{"compound": "clean (111) surface of nickel", "system": "surface Ni atom (bonded to H and 9 Ni, and to Si of the adsorbate; 0.1 Å above the adsorbate-free surface's top heavy atom; one of 3 alike) beside the adsorbed product of the step SiH4 → SiH3* + H*, coverage 1.20 × 10¹⁴ cm⁻²", "method": "r²SCAN on r²SCAN+rVV10 geometries", "remark": "the product may have lower forms", "ground-state q_Bader(Ni) [e]": -0.09, "Q_Bader of Ni (final state, incl. core-hole charge) [e]": 0.13, "on-site spin magnetic moment μs of Ni (ground state, no core hole) [Bohr magnetons]": 0.44, "spin moment on the nickel atom in the core-hole final state [Bohr magnetons]": -0.03, "spread of initial-state Ni 2p3/2 binding-energy shifts over like sites (maximum minus minimum) [eV]": 0.16}
{"compound": "an O vacancy near the interface of amorphous HfO2 on amorphous Al2O3", "system": "5.5 Å into the amorphous HfO2 from interface 1", "method": "TASK", "remark": "one site in one model; a metastable level in HSE06; a lower structure may be missing; the same calculation in HSE06 missed its lab check", "(+2/+1) charge transition level above the VBM of amorphous HfO2 [eV]": 4.21}
{"compound": "Si3N4 on Si(001)", "system": "N atom (bonded to 1 H at 1.03 Å and 3 Si at 1.79 to 2.00 Å; bonded to the added H; 0.2 Å into the amorphous Si3N4 from the interface) at interstitial H (charge +1; 0.4 Å into the Si from the interface) in a stack", "method": "HSE", "remark": "one small model of the interface", "ground-state intrinsic atomic orbital charge q_IAO of N [e]": -0.90}
{"compound": "vapor-phase ligand metathesis of MoO2I2 with Al(C2H5)3 giving MoO2(C2H5)I and Al(C2H5)2I", "method": "PBE0-D3(BJ)//ωB97X-D3(BJ)", "remark": "not checked against measurements", "activation enthalpy ΔH‡ at 298 K for the singlet pathway from isolated reactants [kJ/mol]": -47.0}
{"compound": "reaction MoHCp(CO)3* → MoH(cyclo[CCHCHCHCH])(CO)3* + H* on Mo(110) precovered with 9.1 CO per nm²", "system": "1.75 nm² of surface per periodic cell", "method": "harmonic transition-state theory on r²SCAN+rVV10//rev-vdW-DF2", "remark": "the same calculation in rev-vdW-DF2 missed its lab check on clean surfaces' barriers; the barrier may be too high, as the path starts above the reactants' lowest state; a lower path, on which other bonds change too, may exist; any barrier to entering the layer is left out; may be too fast, as any rise to the separated fragments isn't counted", "log10 of the unblocked reaction probability per gas-surface encounter at 300 °C (no blocking by the layer)": 0.0}
{"compound": "amorphous In-Ga-Zn oxide (In:Ga:Zn = 5:1:6)", "system": "O atom (bonded to 2 In and 2 Zn; 3.28 Å from the defect) at an O vacancy (charge 0; the missing O was bonded to 2 In and 2 Zn; nearest metals In at 1.6 Å, In at 1.9 Å, Zn at 2.3 Å, Zn at 2.7 Å and Zn at 2.9 Å)", "method": "r²SCAN", "remark": "such values missed their lab check; a learned potential made the glass; the sign means little, as η is near 1", "C_Q(¹⁷O) [MHz]": -2.25, "EFG asymmetry parameter η": 0.91}
{"compound": "three-step thermal ALD of ruthenium on the Ru(0001) surface with a Ru(C6H6)(1,3-CHD)–NH3–H2 pulse sequence", "system": "doses: 10 Pa for 2 s then 100 Pa for 10 s then 100 Pa for 10 s, with 5 s purges, chd: 1,3-cyclohexadiene", "method": "a mean-field microkinetic model on r²SCAN+rVV10//rev-vdW-DF2 (worse than guessing on published processes)", "remark": "this model missed its lab check; the model has no sink for the precursor's carbon, so any that stays limits growth; no growth of Ru, with solid C favoured; that may be false, as this functional puts deposition too far uphill; a gap in growth may be false, as a full layer can jam in the model", "net areal density of Ru atoms added per cycle at 300 °C [atoms/nm²]": 0.070}
{"compound": "α-quartz O2Si", "system": "Hf–S defect pair (Hf_Si–S_O), charge +3, spin 1/2, about C1 symmetry, nucleus: O with 2 Si at 1.62 to 1.63 Å, 2.78 Å from the atom with the most spin", "method": "DD-PBE0 on HSE06 geometries", "isotropic part of the ¹⁷O hyperfine tensor [MHz]": -19.3, "electron–nuclear dipolar coupling constant T for ¹⁷O (A∥ = A_iso + 2T) [MHz]": -5.14, "¹⁷O quadrupole coupling constant [MHz]": -5.42, "integrated spin magnetization in the atom's Voronoi volume [electrons]": 0.034}
{"compound": "HCOOH* → COOH* + H* on Ir(211) with 1.6 hfac ligands per nm² preadsorbed", "system": "1.82 nm² cell, hfac: hexafluoroacetylacetonate", "method": "r²SCAN+rVV10//rev-vdW-DF2", "remark": "the same calculation in rev-vdW-DF2 missed its lab check on clean surfaces' barriers; the barrier may be too high, as the path starts above the reactants' lowest state; the path may rise further; any barrier to entering the layer is left out; only an estimate, as no saddle converged", "apparent activation barrier, referenced to the gas-phase reactant [eV]": -1.18}
{"compound": "luzonite-type AlAs4Ga3", "system": "Ti in an interstitial position, alloy with ordered site occupancies", "method": "r²SCAN", "Bader charge on Ti for defect charge state q = +2 [e]": 1.24, "Bader charge on Ti for defect charge state q = +1 [e]": 1.07}
{"compound": "monoclinic GaInO4Zn", "space_group": "P2/m", "system": "Si–F defect pair (Si_Ga–F_i), cation-ordered structure, total magnetic moment 1 μB for q = +1 and 0 μB for q = 0, metastable configuration at q = 0", "method": "HSE", "remark": "the same atoms are lower as another defect; one vibration describes it poorly; such barriers missed their lab check, and real ones can be far lower", "classical activation energy for electron capture at charge +1, from the CC diagram [eV]": 0.04}
{"compound": "α-Al2O3", "system": "Ge–Ge defect pair (Ge_Al–Ge_Al), energetically preferred configuration in each charge state", "method": "r²SCAN", "remark": "the pair may not be bound; its two charges lie on unlike sites or axes; not checked against measurements", "ε(0/2+) − Ev [eV]": 4.27, "pressure derivative of the (+2/0) level position above the valence-band maximum [meV/GPa]": 27, "pressure coefficient of EC − ε(+2/0) [meV/GPa]": 23}
{"compound": "am-Ga2O3", "system": "O atom (bonded to 3 Ga; 2.77 Å from the defect) at interstitial H (charge +1; as a hydroxyl; nearest metals Ga at 2.3 Å, Ga at 2.4 Å, Ga at 2.4 Å, Ga at 2.5 Å and Ga at 2.9 Å)", "method": "r²SCAN", "remark": "such values missed their lab check; a learned potential made the glass", "C_Q(¹⁷O) [MHz]": 5.89, "EFG asymmetry parameter η": 0.50}
{"compound": "amorphous In-Ga-Zn-O (In:Ga:Zn = 2:3:1)", "system": "mean spectrum of 8 random O atoms, undefected host, quenched structure no. 5, broadening width 1 eV, energies corrected to reproduce the experimental peak in ZnO", "method": "LAK with a full core hole on r²SCAN geometries", "remark": "not checked against measurements; a learned potential made the glass", "O K-edge XANES peak height (absolute cross section, peak 1 of 2) [Mb]": 0.96, "cross section at the 2nd of 2 maxima in the O K-edge NEXAFS [Mb]": 0.77}
{"compound": "near-interfacial O_i defect in the SiO2-on-Si(001) structure (model #3)", "system": "z = 2.4 Å into a-SiO2 (z = 0 at interface 1), nearest bonded atoms 2 Si at q = 0 and 2 Si at q = -2", "method": "HSE", "remark": "one site in one model; its depth differs with its charge", "total spin magnetisation in charge state -2 [Bohr magnetons]": 0.00, "shortest bond length of the O atom, to Si, charge state -2 [angstrom]": 1.661, "intrinsic atomic orbital charge, O atom, q = -2 [e]": -0.97}
{"compound": "CdTe (F-43m) with I on 6.25% of the Te sites (9.0×10²⁰ cm⁻³)", "system": "periodic array of neutral dopants, at the undoped r2SCAN+rVV10 lattice, no spin-orbit coupling", "method": "HSE06 on r²SCAN geometries", "remark": "not checked against measurements", "change in VBM energy due to doping, with the host atom cores as reference [eV]": -0.106, "Bloch spectral weight of the VB edge [%]": 95, "percentage contribution of iodine to the valence band maximum (VBM) [%]": 1.6, "conduction-band shift ΔEc relative to the undoped crystal, aligned at the host cores [eV]": -0.144, "spectral weight retained by the conduction band edge [%]": 99, "CBM weight on I [%]": 2.0}
{"compound": "CoSi", "space_group": "P213", "system": "free-standing 3.07 nm thick (100) film, 56 atomic layers, both faces Co/Si-terminated and cut 1.32 Å above the next Co/Si layer", "method": "RPBE on rescaled r²SCAN geometries", "remark": "not checked against measurements", "E − E_bulk per atom at 0 K [eV/atom]": 0.103, "energy relative to bulk, normalised to the nominal surface area (T = 0 K) [J m-2]": 2.33}
{"compound": "clean (110) surface of In0.5Ga0.5As", "system": "Cl atom (bonded to Ga of the surface) of reacted Si2Cl6 (split into Cl5Si2 (on As) and Cl (on Ga)), coverage 0.69 × 10¹⁴ cm⁻²", "method": "r²SCAN+rVV10", "remark": "the alloy is an ordered stand-in; other products may be lower", "length of the Cl-Ga bond to the substrate [angstrom]": 2.20, "height above the topmost non-hydrogen atom of the adsorbate-free surface [angstrom]": 1.5}
{"compound": "baddeleyite (O2Zr)", "system": "Au on the Zr site, spin-polarized, total moment 0 μB at charge state -1 and 1 μB at charge state -2", "method": "HISS", "ΔQ (-1/-2) [amu^½ Å]": 2.46, "largest single-atom relaxation between charge states -1 and -2 [angstrom]": 0.17}
{"compound": "the aqueous cleavage of the Si-N bond of SiF3-N(SiH3)2 (a cluster model of silicon nitride) by HF2⁻", "system": "1 further explicit water, etchant at 1 mol/L, associative path", "method": "B3LYP-D4/C-PCM", "remark": "this method missed its lab check; with so few waters the barrier may be far off; ωB97M-V's Si-N barriers are far below those from measured etch rates", "ΔG at 25 °C from the lower to the upper of the two points defining the ωB97M-V barrier [kJ/mol]": 53.0}
{"compound": "NO adsorbed on Al-terminated NiAl(100)", "method": "detailed balance with unit sticking on optB88-vdW//rev-vdW-DF2", "remark": "the same calculation in rev-vdW-DF2 missed its lab check on binding energies", "common logarithm of the desorption rate coefficient k_des in s⁻¹ at 200 °C": -26.5, "common logarithm of the desorption rate coefficient k_des in s⁻¹ at 300 °C": -18.9, "common logarithm of the desorption rate coefficient k_des in s⁻¹ at 400 °C": -13.6}
{"compound": "amorphous gallium zinc oxide with an atomic Ga:Zn ratio of 1:1", "system": "Zn atom (bonded to 4 O; 2.65 Å from the defect) at interstitial H (charge -1; as H on metal; nearest metals Zn at 1.7 Å, Ga at 1.8 Å, Zn at 2.6 Å, Ga at 2.7 Å and Zn at 2.7 Å)", "method": "HSE06 on r²SCAN geometries", "remark": "such values missed their lab check; a learned potential made the glass; usually not the lowest form at this charge", "⁶⁷Zn quadrupole coupling constant (C_Q) [MHz]": 14.7}
{"compound": "bare Al(111)", "system": "C atom (in C8H13Pt; bonded to H, 2 C and Pt; one of 4 alike) of the adsorbed product of the step Pt(MeCp)Me3 → Pt(MeCp)Me2* + Me*, coverage 0.91 per nm²", "method": "r²SCAN on r²SCAN+rVV10 geometries", "remark": "the product may have lower forms", "ground-state q_Bader(C) [e]": -0.13, "Q_Bader of C (final state, incl. core-hole charge) [e]": -1.24, "number of electrons gained by the adsorbate on core-hole formation from Bader analysis, which overestimates the charge transfer": 0.47, "spread of initial-state C 1s binding-energy shifts over like sites (maximum minus minimum) [eV]": 0.31}
{"compound": "wurtzite AlN", "space_group": "P63mc", "system": "Pd on Al's site, charge 0, spin 3/2, about C3v symmetry, nucleus: Al with 4 N at 1.88 to 1.89 Å, 3.11 Å from the atom with the most spin, mean of 3 alike", "method": "DD-PBE0 on HSE06 geometries", "remark": "the isotropic part lacks core polarization", "a_iso(²⁷Al) [MHz]": -1.20, "b(²⁷Al) = (A∥ − A_iso)/2 [MHz]": 0.46}
{"compound": "reaction Al(iPr-amd)(CH3)2* → Al(iPr-amd)(CH3)* + CH3* on Al/Cu-terminated η2-CuAl(001) (axes b < c < a)", "system": "iPr-amd: N,N'-diisopropylacetamidinate", "method": "optB88-vdW//rev-vdW-DF2", "remark": "this method puts whole depositions too far uphill", "reaction energy for separately adsorbed reactants and products [eV]": -0.95}
{"compound": "reaction SiHCl3* → SiHCl2* + Cl* on Si-terminated PtSi(011) (axes b < a < c) precovered with 3.8 PF3 per nm²", "system": "1.58 nm² of surface per periodic cell", "method": "rev-vdW-DF2", "remark": "this method missed its lab check on clean surfaces' barriers; the layer has a lower arrangement that the search missed; the barrier may be too high, as the path starts above the reactants' lowest state; the layer rearranges into a higher form than its reference, and a lower one may exist; the saddle is mainly another motion than the bond's breaking; the clean surface's value is doubtful", "coverage-induced shift of the transition-state energy from its clean-surface value, both relative to the gas phase [eV]": 0.26}
{"compound": "hydrogen-free diamond(100) (2×1) symmetric-dimer surface", "system": "Si atom (in C4H12NSi; bonded to N and 2 C, and to C of the surface) of reacted SiMe3(NMe2) (split into C4H12NSi (on C) and CH3 (on C)), coverage 0.99 × 10¹⁴ cm⁻²", "method": "HSE06 ΔSCF on r²SCAN+rVV10 geometries", "remark": "not checked against measurements; other products may be lower", "Si 2p3/2 BE shift relative to gas-phase TMSDMA (Si bonded to N and 3 C) [eV]": 0.48}
{"compound": "amorphous In-Ga-Zn-O (In:Ga:Zn = 2:1:1)", "system": "In atom (bonded to 5 O; 2.99 Å from the defect) at interstitial H (charge -1; as a hydroxyl; nearest metals Zn at 2.6 Å, In at 2.7 Å, In at 3.0 Å, In at 3.1 Å and In at 3.1 Å)", "method": "r²SCAN", "remark": "such values missed their lab check, which had only other elements; a learned potential made the glass; metals trap two of the electrons, and in HSE06 such forms are almost never as stable as charge +1; includes a lasting rearrangement of the glass", "¹¹⁵In NQCC (C_Q) [MHz]": 141, "EFG asymmetry parameter η": 0.76}
{"compound": "MgO", "space_group": "Fm-3m", "system": "C on O's site, net spin 1 μB at charge +5 and 0 μB at charge +4", "method": "r²SCAN", "remark": "it has rearranged away from the named sites; one charge is never the lowest (negative U); an unsure charge correction; one charge would lose its carrier to a band; such energies were too low in their lab check", "vertical emission energy for radiative capture of an electron by the defect in charge state +5 [eV]": 4.83, "vertical excitation energy from the VBM to the defect level, initial charge state +5 [eV]": 0.87}
{"compound": "HfZrO4", "space_group": "Pc", "system": "interstitial O, net spin 1 μB at charge -1 and 0 μB at charge -2", "method": "HSE06 + one-dimensional multiphonon theory", "remark": "one charge is never the lowest (negative U); such values missed their lab check badly, and real capture can be far faster", "direct non-radiative multiphonon capture cross-section for electrons at 300 K, defect initially in charge state -1 [cm²]": 2.7e-23, "direct non-radiative multiphonon capture cross-section for electrons at 450 K, defect initially in charge state -1 [cm²]": 9.8e-22, "direct multiphonon rate coefficient for electron capture at T = 300 K into the defect with initial charge q = -1 [cm³/s]": 2.4e-16, "thermal activation energy of σn near 300 K, electron capture at q = -1 [eV]": 0.22}
{"compound": "CH3CO adsorbed on the Al/Ru-terminated RuAl(110) surface", "method": "RPBE//rev-vdW-DF2", "remark": "the same calculation in rev-vdW-DF2 missed its lab check", "formation energy w.r.t. CH4(g) + H2O(g) + H2(g) [eV]": 2.11}
{"compound": "cubic Cu", "space_group": "Fm-3m", "system": "substitutional Zr-F pair (both on Cu sites), supercell of 108 sites, relaxed pair distance 4.49 Å, unrelaxed 4.37 Å, 1 shared host neighbour", "method": "RPBE on rescaled r²SCAN geometries", "remark": "the same calculation in r2SCAN missed its lab check on indium's pairs in Cu and Ag; the interaction reaches far, so further shells and periodic images may matter", "pair binding energy (positive when binding is favorable) [eV]": 0.077}